Calculated properties

Within r²SCAN, InTh8 (I4/mmm) is found to have a σ_abs/V for a small spherical nanoparticle in water at λ = 400–700 nm of 8.1 μm²/μm³ and a σ_abs/V for a small spherical nanoparticle in water at λ = 700–1350 nm of 2.1 μm²/μm³.